Simulation summary

r2SCAN gives a neutral Ta vacancy in TaNbSn (I4mm) (27-atom cell, from the pure elements) a formation energy of 1.88 eV.
rVV10 gives neutral antisite S on the Pt sublattice (S_Pt) (site 2 of 2) in monoclinic TiSnPt2S8 (P2/m) (24-atom cell, chemical potentials of the pure elements) a formation energy of 2.28 eV.